compound, case, functional, remark, log10 of the rate constant of the reaction from the adsorbed state in s⁻¹ (250 °C)
"amorphous SiO2 dried to 1.4 free OH per nm², with strained Si atoms exposed", "reaction O-H* + RuO4 → O-RuO3(OH)*, surface cell area 1.45 nm², p = 10 Pa", transition-state theory on optB88-vdW//r2SCAN+rVV10, r2SCAN+rVV10 missed its lab check on sticking probabilities; one patch of a glass that a learned potential made; the slab has a lower form; with estimated vibrations, -0.4